At the r²SCAN+rVV10 level, one Ar atom in La<sub>2</sub>Si<sub>2</sub>O<sub>7</sub> in the amorphous state (at one cell's bottleneck, in a ring of 4 La, 1 Si and 5 O atoms, centred 1.68 Å from the nearest atom of the undisturbed glass, closest contact Ar to O 2.60 Å) (remark: not checked against measurements; a learned potential made the glass; bonds of the glass change; one of the path's saddles is unconfirmed, so the barrier may be too low) shows a barrier to permeation (highest point of the easiest path through the glass, relative to the free gas) of 2.38 eV, a barrier to diffusion (highest point of the easiest path through the glass, relative to the lowest site) of 1.84 eV and a zero-point correction to the barrier to permeation of 0.03 eV.
At the r²SCAN+rVV10 level, an O atom (bonded to 3 Pt of the surface) of the adsorbed product of the step OH* → O* + H* (earlier: OH is adsorbed alone) on bare Pt(111) (coverage 0.94 per nm²) (remark: the program warned about the relaxation's electronic state; the product may have lower forms) shows a shortest bond length O-Pt (to the surface) of 2.02 Å, a longest bond length O-Pt (to the surface) of 2.03 Å and a height above the adsorbate-free surface's top heavy atom of 1.1 Å.
At the r²SCAN ΔSCF on HSE06 geometries level, a Ge atom (bonded to 3 Si at 2.40 to 2.67 Å and 1 Ge at 2.52 Å; 2.1 Å from the defect's centre; 6.0 Å into the Si0.5Ge0.5 from the interface) at a Ge vacancy (charge -2; 4.9 Å into the Si0.5Ge0.5 from the interface) in a stack of Si<sub>0.5</sub>Ge<sub>0.5</sub> grown pseudomorphically on Si(001) (remark: atoms' shifts narrowly missed their lab check; one small model of the interface) shows a core-level Ge 2p binding-energy shift (relative to the same atom without the defect) of -0.89 eV.
According to DFT (r2SCAN), an O atom (bonded to 4 In; 3.19 Å from the defect) at an O vacancy with one H 3.1 Å away (charge -1; as H on metal; the missing O was bonded to 3 In; the metals nearest to the vacant site are In at 1.5 Å, In at 2.1 Å, In at 2.4 Å, Zn at 2.4 Å and In at 3.6 Å) in amorphous In-Zn mixed oxide with a molar In-to-Zn ratio of 2:1 (remark: not checked against measurements; a learned potential made the glass; it may ionize in a larger cell; metals trap two of the electrons, and in HSE06 such forms are almost never as stable as charge +1; includes a lasting rearrangement of the glass; without the cell's charged background, about 0.2 eV higher per unit of positive charge; with the core hole its sign may differ) has an initial-state O 1s binding-energy shift (relative to its element's mean in the defect-free film) of 0.82 eV and an initial-state O 1s binding-energy shift (relative to the same atom without the defect) of 0.09 eV.